| crystal | symmetry | theory | remark | ΔH_f [eV/atom] |
|---|---|---|---|---|
| BrCa2CrO3 | No. 129 | rVV10 | not the ground state | -2.63 |
| Ca2Au2STeF2 | P4mm | r2SCAN+rVV10 | - | -2.03 |
| Al3Cu5Ni4 | No. 156 | r2SCAN | - | -0.28 |
| CdHfO6Sc2 | No. 187 | LDA | - | -3.03 |
| VWGe | P4/nmm | RPA@r2SCAN | - | -0.02 |
| CaGeHg | No. 62 | HSE06 | doubtful: it includes the strain energy of another functional's geometry | -0.47 |
| As3La5 | No. 193 | SevenNet-0 (machine-learned potential) | doubtful: it relaxed to a cell whose proportions differ from the given one's by over 8% | -1.11 |
| MgAu5Ag2 | I4/mmm | HSE06 | doubtful: it includes the strain energy of another functional's geometry | -0.23 |
| LiTe2Tl | No. 122 | PBEsol | - | -0.40 |
| Ge2Sn | No. 180 | PET-OMAD-S (machine-learned potential) | - | 0.22 |
| AsP2Sb5Ti8 | No. 42 | mBEEF | doubtful: it includes the strain energy of another functional's geometry | -0.67 |
| AlCu3Ru | No. 107 | PBEsol | - | 0.05 |
| ordered Cs0.5Rb0.5H | No. 123 | AM05 | - | -0.09 |
| CdO3Pb | No. 148 | r2SCAN | - | -1.15 |
| HgPbSe3Zn | No. 156 | PET-OMat-S (machine-learned potential) | - | -0.38 |
| TaSn3Te8 | P-3m1 | r2SCAN+rVV10 | doubtful: it includes the strain energy of another functional's geometry | -0.17 |